With DFT-PBEsol, we obtain for a K interstitial defect (K_{i}) in zinc-blende indium phosphide (F-43m, #216) (lowest-energy state along the hop path) (remark: the same calculation in r2SCAN missed its lab check) an isotropic elastic dipole in charge state +1 with the Fermi level at the VBM (positive for lattice expansion) of 10.7 eV. With DFT-r2SCAN, we obtain for Tc on Ga's site in zinc-blende GaAs (in its lowest form at each charge) an isotropic elastic dipole in charge state +1 with the Fermi level at the VBM (positive for lattice expansion) of 0.4 eV.